F1 Sb1 Sr1 Zn1 (P4/nmm, tetragonal), neutral point defect V_F, 32-atom host supercell by GGA-PBEsol (remark: doubtful: the moment doesn't fit the electron count, so bands are partly filled on this k-mesh) => net spin moment of the cell 0.778 μB, largest spin moment on one atom 0.028 μB
C2 Si1 Ti1 (P-4m2, tetragonal), neutral point defect V_C (next to 2 Si and 2 Ti), 32-atom host supercell by r²SCAN (remark: doubtful) => net spin moment of the cell 0.222 μB, largest spin moment on one atom 0.056 μB
zincblende SiGe (F-43m, cubic), point defect Rh_Si, 1 in every 16 substituted by HSE (remark: doubtful) => net spin moment of the cell 0.500 μB, largest spin moment on one atom 0.185 μB
Ag2 Cl6 In1 Na1 (R3, rhombohedral), point defect Pb_In, 1 in every 4 substituted by DFT-LDA (remark: doubtful) => net spin moment of the cell 0.000 μB, largest spin moment on one atom 0.000 μB
iron (Fm-3m, cubic), point defect Li_Fe, 1 in every 27 substituted by PBEsol+SOC (remark: doubtful: the cells may be in different spin or electronic states, so their differences needn't come from the stated change) => net spin moment of the cell 7.283 μB
Ca1 S1 Se1 Sr1 (R3m, rhombohedral), neutral point defect V_Sr, 28-atom host supercell by r²SCAN (remark: doubtful: the moment doesn't fit the electron count, so bands are partly filled on this k-mesh) => net spin moment of the cell 1.778 μB, largest spin moment on one atom 0.307 μB
Ba3 O9 Sc2 W1 (P-3m1, trigonal), neutral point defect V_O (next to 2 Sc), 30-atom host supercell by GGA-PBEsol (remark: doubtful: the moment doesn't fit the electron count, so bands are partly filled on this k-mesh) => net spin moment of the cell 1.063 μB, largest spin moment on one atom 0.054 μB
Al3 In2 P5 (Cm, monoclinic), neutral point defect V_Al (site 2 of 3), 30-atom host supercell by r²SCAN (remark: doubtful: the moment doesn't fit the electron count, so bands are partly filled on this k-mesh) => net spin moment of the cell 2.757 μB, largest spin moment on one atom 0.319 μB
Bi1 Cl6 Cu2 K1 (P-1, triclinic), neutral point defect V_Cl, 30-atom host supercell by r²SCAN => net spin moment of the cell 1 μB, largest spin moment on one atom 0.388 μB
orthorhombic AgCNS, point defect Ti_Ag, 1 in every 8 substituted by GGA-PBEsol (remark: doubtful) => net spin moment of the cell 2.981 μB
Al4 In2 P5 Sb1 (P3m1, trigonal), neutral point defect Cu_i, 36-atom host supercell by GGA-PBEsol (remark: doubtful) => net spin moment of the cell 0.957 μB
CsCuZnSe2 (Cmme), neutral Se-on-Cu antisite, 30-atom cell by GGA-PBEsol (remark: doubtful) => net spin moment of the cell 0.333 μB, largest spin moment on one atom 0.065 μB
Mg7 N12 P4 Re1 (P1, triclinic), dopants far apart by TM => net spin moment of the cell 4 μB, largest spin moment on one atom 2.030 μB
LaVO4 (P21/c), Ti substituting for La, 1 in 4 by GGA-PBEsol => net spin moment of the cell 1 μB, largest spin moment on one atom 0.315 μB
Al1 B2 Ga1 N4 (P3m1, trigonal), point defect Pb_Ga (site 2 of 2), 12.5% Pb substitution by LAK => net spin moment of the cell 1 μB, largest spin moment on one atom 0.296 μB
cesium tin(IV) chloride (P-3m1, trigonal), neutral point defect Cs_i, 27-atom host supercell by vdW-DF2 (remark: doubtful: the moment doesn't fit the electron count, so bands are partly filled on this k-mesh) => net spin moment of the cell 0.893 μB, largest spin moment on one atom 0.267 μB
Br6 Cd1 Mn2, point defect S_Br in a sheet, 1 in every 24 substituted by GAM => net spin moment of the cell 39 μB, largest spin moment on one atom 4.528 μB
2H-WS2 (P63/mmc), Mn substituting for W, 1 in 8 by r2SCAN+D3(BJ) => net spin moment of the cell 1 μB, largest spin moment on one atom 1.838 μB
NaRhSe2 (R-3m), neutral Rh-on-Na antisite, 28-atom cell by vdW-DF2 => net spin moment of the cell 1.998 μB, largest spin moment on one atom 1.142 μB
Bi4 Ge1 Te7 (P-3m1, trigonal), point defect Nb_Bi (site 2 of 2), 1 in every 12 substituted by r²SCAN => net spin moment of the cell 2 μB, largest spin moment on one atom 1.604 μB
Cd6S5Se (C222), P substituting for S (site 2 of 3), 1 in 10 by GGA-PBEsol (remark: doubtful) => net spin moment of the cell 0.260 μB, largest spin moment on one atom 0.089 μB
Cs3 F1 H2 (P-3m1, trigonal), neutral point defect Li_i, 24-atom host supercell by RS-DDH (remark: doubtful) => net spin moment of the cell 0.000 μB, largest spin moment on one atom 0.000 μB
F6 Ga1 Tl1 (R-3, rhombohedral), point defect Hg_Tl, 1 in every 4 substituted by PBEsol+SOC => net spin moment of the cell 0.972 μB, largest spin moment on one atom 0.277 μB, largest orbital moment on one atom, in size 0.130 μB
CrPO5 (Cc), W substituting for Cr, 1 in 4 by r²SCAN => net spin moment of the cell 4 μB, largest spin moment on one atom 1.631 μB